Computed values

formula; symmetry; system; method; minimum He-Zr distance [Å]; minimum He-Si distance [Å]; distance from He to the nearest ideal Zr lattice site [Å]; He jump distance [Å]
ZrSi2; Cmcm, no. 63; diffusion of interstitial helium, highest saddle point along the three-dimensional migration path, He adjacent to 1 Zr and 2 Si; DFT-r2SCAN; 1.80; 2.13; 1.54; 3.34